{"formula": "Ru2Ta4N3", "sg": "C2/m", "case": "cell parameters taken from Ta4Nb2N3", "xc": "r2SCAN", "average DOS within approximately ±0.2 eV of the Fermi level [states/eV per atom]": 0.628}